Calculations on interstitial O near the interface of amorphous Al2O3 on amorphous SiO2 (5.5 Å into the amorphous Al2O3 from interface 2, bonded to 1 O at charge +2, bonded to 2 Al at charge -2) with r2SCAN (remark: one site in one model; a metastable level in HSE06; includes a wider rearrangement of the stack; the defect moves or rebonds away from this site; not converged with the cell's size; its depth differs with its charge; the same calculation in HSE06 missed its lab check) yield a (0/-1) charge transition level above the a-Al<sub>2</sub>O<sub>3</sub> VBM of 1.93 eV.